{"compound": "Ba₂PtNiSb₂", "space_group": "P6̄m2", "method": "GAM", "energy of formation [eV per atom]": -0.50}
{"compound": "Ta₂NbIr₃Al₃", "space_group": "Amm2", "method": "LDA", "remark": "doubtful: it includes the strain energy of another functional's geometry", "energy of formation [eV per atom]": -0.67}